First-principles data

According to DFT-PBEsol, Rb2NaTeH [P4/mmm] has an E_form of -0.60 eV per atom.
According to BEEF-vdW, Ti2V2C3N [Cmmm] has an E_form of -0.82 eV per atom.
At the DFT (r2SCAN) level, IrRhZn4Si2 [P-6m2] shows an E_form of -0.44 eV per atom.
At the MS-B86bl level, BaSrZnGe [Amm2] shows an E_form of -0.38 eV per atom.